Crystal; Space group; System; Method; Remark; Result
gaseous Ru(MeCp)(dmpd); -; name: (2,4-dimethylpentadienyl)(methylcyclopentadienyl)ruthenium; binary-encounter-Bethe (BEB) theory on G0W0 levels//ωB97X-D3(BJ); not checked against measurements; "maximum total electron ionization cross section σ_max 42.5 Å²; electron energy at the peak of the ionisation cross section 70 eV"
ordered Hf0.5Zr0.5O2; #7; W_Hf–H_i center, μ_tot(q = +2) = 1 μB, μ_tot(q = +1) = 2 μB, q = +2 in a metastable atomic configuration; HSE06 + one-dimensional multiphonon theory; "the pair isn't bound at some charges; other routes probably dominate; such values missed their lab check badly, and real capture can be far faster"; "electron trapping cross-section at 300 K, direct multiphonon mechanism, trap charge +2 before capture 8.9e-22 cm²; electron trapping cross-section at 150 K, direct multiphonon mechanism, trap charge +2 before capture 4.8e-22 cm²; electron trapping cross-section at 450 K, direct multiphonon mechanism, trap charge +2 before capture 3.6e-21 cm²; electron trapping coefficient at 300 K via direct multiphonon emission, trap charge state +2 prior to capture 7.7e-15 cm³/s; thermal activation energy of σ_n near 300 K, electron capture at q = +2 0.06 eV"